formula	system	functional	remark	change in adsorption energy from the clean surface (positive if weaker) [eV]
RuCl₂(CO)₃ adsorbed on CH₃-precovered Ru(0001) with 3.9 CH₃ per nm²	A = 1.02 nm²	rev-vdW-DF2	this method missed its lab check on clean surfaces; it may split as it lands; an adsorbed state may be short-lived	0.47